Computed values

compound; symmetry; functional; remark; result
hafnium tungsten titanium oxide (HfW2TiO8); Cmmm; DFT-PBE; -; volume 11.6 Å^3/atom
VSiC2; P63mc; LAK; doubtful: it includes the strain energy of another functional's geometry; formation energy 0.02 eV/atom